compound	case	functional	remark	result
Ni adatom on Ni/Si-terminated δ-Ni2Si(001)	ideal cut, lowest-energy termination	r²SCAN	not checked against measurements; this ideal face wouldn't be stable in equilibrium	Vineyard attempt frequency (along [010]) 3.2 THz; magnitude of the saddle's imaginary frequency (along [010]) 1.9 THz
the Pd adatom on Pd/Si-terminated Fe2P-type Pd2Si(0001)	ideal cut, lowest-energy termination	r²SCAN	not checked against measurements; the vibrations may not be converged with the k-points; the crystal distorts easily, so it may depend on the cell; may be far off, as the crystal is nearly unstable	Vineyard attempt frequency 1.5 THz